Computed values

Calculations on fluorite CaF2(111) surface (9.6 Å film) with GGA-PBE yield an ionisation energy of 8.04 eV. As measured, CaF2 (Fm-3m) has an ionisation energy of 11.96 eV (printed as work function, Fermi energy plus half the gap).
With HSE06@PBE, we obtain for GeHfO4 (Cmmm, orthorhombic) a calculated widest gap in the density of states around EF of 3.224 eV and a calculated E_LUMO − E_HOMO of 3.224 eV.
Calculations on a free-standing 2D crystal of S2Se2TaTi (C2/m, monoclinic) (1 layer) with PBE+D3(BJ) yield a cleavage energy Ecl of 0.55 J m-2.
With GGA-PBE, we obtain for a (110)-cut slab of CoFe (about 10 Å thick, with Ga for the outermost Fe) an E_vac − EF of 4.63 eV.
Calculations on CdTe2Zn(11-20) surface (P3m1, trigonal) (11.0 Å film) with r²SCAN yield an ionisation energy of 5.54 eV.
Calculations on AlCo2Pt(110) surface (Pmmm, orthorhombic) (6.4 Å film) with GGA-PBE yield a density of states within about 0.2 eV of the Fermi energy of 1.240 states/eV per atom, a spin polarization near the Fermi level of -64.72 % and a largest on-site spin moment of 1.484 μB.
Calculations on a (110) film of ZnO (about 9 Å thick, with Fe for the outermost Zn) with GGA-PBEsol yield a mean nearest-neighbour (NN) spacing of 2.069 Å, a separation of the outermost nuclei along the surface normal of 7.482 Å and a substituent–host NN distance in the slab of 2.070 Å.
With GGA-PBEsol, we obtain for C3Si(11-20) surface (R3m, rhombohedral) (7.1 Å film) a mean nearest-neighbour (NN) spacing of 1.582 Å, a film thickness t from the outermost nuclear positions of 5.919 Å and a minimum atomic pair distance r_min of 1.430 Å.